* TaMoW$_{2}$B$_{2}$ (Cmmm): r²SCAN+SOC (remark: doubtful: it includes the strain energy of another functional's geometry) formation enthalpy -0.40 eV per atom
* CrCdO$_{6}$I (P312): HSE06 (remark: not the ground state) formation enthalpy -1.08 eV per atom
* Sr$_{2}$In$_{3}$GaO$_{8}$ (R-3m): r²SCAN formation enthalpy -2.19 eV per atom
* In$_{2}$Al$_{2}$SeS$_{3}$ (Cm): r²SCAN formation enthalpy -0.92 eV per atom